RPBE gives Zn diffusion along the Σ13 (31-40)[0001] symmetric tilt grain boundary in hcp Ru (remark: the same calculation in r2SCAN missed its lab check) an energy penalty for substitutional occupancy by Zn relative to its most stable state there of 0.00 eV, an energy of the Zn_Ru–v_Ru pair above the most favourable Zn configuration there of 1.03 eV and an E(Zn interstitial or interstitialcy) − E(most stable Zn state there) of 1.74 eV.